Calculated properties

Task: estimate the DFT-r2SCAN result for Si on Ge's site in diamond-cubic Ge in Fd-3m (at the measured lattice, charge 0, Td symmetry).
Answer: mean bond length d_Si–Ge from the defect Si to its 4 nearest Ge atoms (64-atom host supercell, 1×1×1 k-mesh) 2.408 Å and net integrated spin magnetization 0 μB